formula	system	method	remark	pre-reaction adsorption energy (negative = energetically favorable) [eV]	reaction energy after byproduct desorption, relative to the separated reactants [eV]	reaction energy ΔE from non-interacting reactants to adsorbed products, desorption not included [eV]	volatile by-product desorption energy [eV]
α-cristobalite SiO2(101) with 4.9 single silanols per nm²	reaction O-H* + BH3 → O-BH2* + H2 (first ligand exchange), 1.63 nm² cell	rev-vdW-DF2//r2SCAN+rVV10	not checked against measurements	-0.87	-1.36	-1.44	0.08